Calculated properties

| Compound | Space group | Case | Functional | Theoretical smallest direct gap [eV] | experiment |
|---|---|---|---|---|---|
| tetragonal ordered In₀.₅Al₀.₅N (110) surface | No. 122 | slab thickness = 8.3 Å | rev-vdW-DF2 | 0.995 | In0.5Al0.5N (alloy, wurtzite, P63mc): optical gap 2.56 eV (film, sputtered on sapphire, degenerate n-type 10^20-10^21 cm-3, Burstein-Moss shifted) |